Simulation summary

| formula | case | functional | remark | free-energy increase ΔG at 25 °C between the two states identified by ωB97M-V as setting the barrier [kJ/mol] |
|---|---|---|---|---|
| HF-induced Si–C bond rupture in SiF3-CH2CH2SiH3 (a molecular model of SiC or SiCO) in aqueous media | 3 additional explicit water molecules, 1 M etchant, associative mechanism | B3LYP-D4/C-PCM | this method missed its lab check | 150.7 |
| the aqueous cleavage of the Ta-O bond of TaO(OH)2-OTaO(OH)2 (a cluster model of Ta2O5) by acid hydrolysis with H3O⁺ | 3 further explicit waters, etchant at 1 mol/L, hydrolysis | B3LYP-D4/C-PCM | this method missed its lab check; the metal has fewer neighbors than in many solids, so may react far more easily than its film; the metal may hold too few waters; ωB97M-V's barriers on metals are below measured ones; forms with a further bridge, which can be much lower, were left out | 60.0 |
| oxidation of the Si-H bond of SiH2(SiH3)-H by peracetic acid in HF-containing aqueous solution, SiH2(SiH3)-H modelling Si | 3 extra waters included explicitly, relative to the preassociated etchant at 1 M, single-step oxidation path | B3LYP-D4/C-PCM | this method missed its lab check | 130.6 |
| Si nitride Si-N bond cleavage by HF2⁻ (Si(NH2)2(OH)-NHSiH3 cluster, aqueous phase) | etchant 1 mol dm⁻³, 1 additional explicit solvent water, associative mechanism | B3LYP-D4/C-PCM | this method missed its lab check; probably overstates the barrier, as another protonated group would leave first; with so few waters the barrier may be far off; ωB97M-V's Si-N barriers are far below those from measured etch rates | 63.3 |
| aqueous Hf(OH)3-OHf(OH)3 + HF reaction (Hf–O cleavage, HfO2 cluster model) | 4 additional explicit water molecules, 1 M etchant, pathway in which the metal first binds the incoming group | B3LYP-D4/C-PCM | this method missed its lab check; the metal has fewer neighbors than in many solids, so may react far more easily than its film; the metal may hold too few waters; ωB97M-V's barriers on metals are below measured ones; forms with a further bridge, which can be much lower, were left out | 47.7 |
| the aqueous cleavage of the B-O bond of B(OH)2-OSi(OH)3 (a cluster model of borosilicate glass) by F⁻ | 4 further explicit waters, etchant at 1 mol/L, associative path | B3LYP-D4/C-PCM | this method missed its lab check | 60.0 |
| the aqueous cleavage of the Si-H bond of Si(SiH3)3-H (a cluster model of silicon) by HF | 6 further explicit waters, etchant at 1 mol/L, associative path | B3LYP-D4/C-PCM | this method missed its lab check | 111.3 |
| Si-Br bond cleavage in Si(SiH3)3-Br (cluster model of halogen-etched Si) by aqueous HF2⁻ | 6 additional explicit water molecules, 1 M etchant, associative mechanism | B3LYP-D4/C-PCM | this method missed its lab check | 34.9 |